Task: estimate the ωB97M-V//ωB97X-D3(BJ) result for the gas-phase dissociative electron attachment e⁻ + B(CH2tBu)Cl2 → B(CH2tBu)Cl + Cl⁻ (remark: not checked against measurements).
Answer: thermochemical threshold energy at 0 K 1.63 eV

Task: estimate the r2SCAN ΔSCF on r2SCAN+rVV10 geometries result for a Cl atom (in ClHSi; bonded to Si) of the adsorbed product of the step O-H* + O-SiHCl2* → (O)2SiHCl* + HCl (earlier: SiHCl3 binds at O-H and loses Cl as HCl) on a-SiO2 with OH coverage of 4.1 nm⁻² (coverage 0.69 per nm²) (remark: not checked against measurements; one small patch, and a learned potential made the glass; the surface is metastable, as it has a lower form; the product may have lower forms).
Answer: core-level Cl 2p3/2 binding-energy shift (relative to Cl bonded to Si in gaseous SiHCl3) -0.63 eV, initial-state part of the Cl 2p3/2 shift (relative to Cl bonded to Si in gaseous SiHCl3) -0.11 eV and final-state (screening) part of the Cl 2p3/2 shift (relative to Cl bonded to Si in gaseous SiHCl3) -0.52 eV

Task: estimate the ωB97M-V//ωB97X-D3(BJ) result for dissociative electron ionisation of an isolated OsS molecule into Os⁺, neutral S and 2 outgoing electrons (remark: not checked against measurements; includes a large, rough spin-orbit shift).
Answer: thermochemical threshold energy at 0 K 12.40 eV

Task: estimate the RPBE//rev-vdW-DF2 result for the dissociation of Al(CH3CH(CH2)CH3)2(Me-amd)* into Al(CH3CH(CH2)CH3)(Me-amd)* and CH3CH(CH2)CH3* on Al/Rh-terminated RhAl(110) (Me-amd: N,N'-dimethylacetamidinate).
Answer: energy of the transition state relative to the gas-phase reactant 0.98 eV

Task: estimate the r2SCAN+rVV10 result for an M-phase (P21/c) ZrO2 (110) film with 8 layers of metal ions and vacuum on both sides (with 2 × (O replaced by 2 F) on each face per 39 Å² cell) (remark: not checked against measurements).
Answer: effective coordination number in cation layer 1 (counted from the surface, mean of both faces) 5.5, effective coordination number in cation layer 2 (counted from the surface, mean of both faces) 6.8, effective coordination number in cation layer 3 (counted from the surface, mean of both faces) 6.8 and effective coordination number in cation layer 4 (counted from the surface, mean of both faces) 6.7

Q: What does RPBE give for Cu on Pd(110) in pseudomorphic registry (remark: the same calculation in r2SCAN+rVV10 missed its lab check on wetting; the program warned about an electronic state; the slab's magnetism may be an artefact)?
A: The energy per atom to add monolayer 1 from the unstrained bulk metal (negative if it wets) is -0.22 eV, the change in surface energy from the first monolayer, against the bulk metal is -0.31 J/m², the binding energy per atom of the first monolayer against free atoms (positive if bound) is 3.25 eV and the energy per atom to bury the first monolayer under the substrate's top layer is 0.04 eV.

Q: What does r2SCAN give for aluminum vacancy (Vac_Al) diffusion in hexagonal AlV2C (space group No. 194) (self-diffusion) (remark: this method missed its lab check; diffusion in real samples may be far faster)?
A: The activation energy of diffusion with equilibrium vacancies (against bulk Al) is 3.80 eV.

Q: What does r2SCAN+rVV10 give for the band of the twist of BH2 bonded to Ge and Si (mixed with the Ge-B stretch of BH2 bonded to Ge and Si; the higher in wavenumber of 2 such; one mode per cell) at the reacting site after the step BH3(g) + H* → BH2* + H2(g) (at a surface Ge atom next to Si) on H-terminated Si(001)-(2×1) (2.4 nm² cell) (remark: the product may have lower forms)?
A: The share of the named motion in the band is 46 %.

Task: estimate the r2SCAN-D4//ωB97X-D3(BJ) result for the gas-phase dissociative ionization e⁻ + SiMe2(OSiH3) → SiMe(OSiH3)⁺ + CH3 + 2 e⁻ (remark: not checked against measurements).
Answer: thermochemical threshold energy at 0 K 10.09 eV

Task: estimate the r2SCAN result for tetragonal (P42/nmc) ZrO2 co-doped with La on 6.25% and Al on 6.25% of the cation sites, with compensating vacancies on 3.12% of the O sites (stress-free, one quasi-random Zr28La2Al2O62 cell) (remark: not checked against measurements; the tetragonal cell is distorted, and is tetragonal only on average).
Answer: shortest edge of the pseudocubic cell 5.125 Å, middle edge of the pseudocubic cell 5.132 Å and longest edge of the pseudocubic cell 5.196 Å

Q: What does r2SCAN give for N-substituted o-HfO2 (Pca2₁, polar) with N on 3.12% of anion sites and compensating vacancies on 1.56% of O sites ((111) film at -2% biaxial strain, Hf32O61N2 cell) (remark: not checked against measurements)?
A: The lattice constant a is 5.205 Å, the lattice constant b is 4.996 Å and the lattice constant c is 5.048 Å.

Task: estimate the r2SCAN result for an O atom (bonded to 2 In, 1 Ga and 1 Zn; 3.48 Å from the defect) at interstitial H (charge -1; as H on metal; nearest metals In at 1.9 Å, In at 1.9 Å, Ga at 3.2 Å, Ga at 3.2 Å and Zn at 3.3 Å) in InGaZnO4 (amorphous, low density, 4.75 g/cm³) (remark: not checked against measurements; a learned potential made the glass; usually not the lowest form at this charge; includes a lasting rearrangement of the glass; without the cell's charged background, about 0.2 eV higher per unit of positive charge; with the core hole its sign may differ).
Answer: initial-state O 1s binding-energy shift (relative to its element's mean in the defect-free film) 0.43 eV and initial-state O 1s binding-energy shift (relative to the same atom without the defect) 0.05 eV

Task: estimate the r2SCAN result for an oxygen interstitial defect (O_i) in cubic CoSi (space group No. 198) (most stable site, O next to 2 Si and 2 Co, O taken from O2 gas) (remark: not checked against measurements).
Answer: solution energy (without zero-point energy) 1.23 eV and solution energy (with zero-point energy) 1.29 eV

Q: What does CCSD(T)//ωB97X-D3(BJ) give for the gas-phase dissociation SnEtCl2 → SnEtCl + Cl (remark: not checked against measurements)?
A: The bond dissociation energy at 0 K is 2.55 eV.

Task: estimate the r2SCAN result for a Ga atom (with a share of the trapped electrons; neighbours O at 1.85, 1.87 and 1.97 Å; nearest metal Ga at 2.97 Å; 1.62 Å from the defect) at an O vacancy (charge 0; the missing O was bonded to 2 In and 1 Ga; nearest metals Ga at 1.6 Å, In at 2.0 Å, In at 2.2 Å, Ga at 3.0 Å and In at 3.5 Å) in amorphous In-Ga mixed oxide with a molar In-to-Ga ratio of 3:1 (remark: such values missed their lab check; a learned potential made the glass).
Answer: quadrupole coupling C_Q of ⁷¹Ga 15.2 MHz and field-gradient asymmetry η 0.50

Task: estimate the ωB97M-V//ωB97X-D3(BJ) result for the gas-phase ion-pair formation e⁻ + Ge(NHMe)(NEtMe) → Ge(NHMe)⁻ + NEtMe⁺ (rearranged) + e⁻ (remark: not checked against measurements; a ground state's spin is unsure).
Answer: thermochemical threshold energy at 0 K 8.02 eV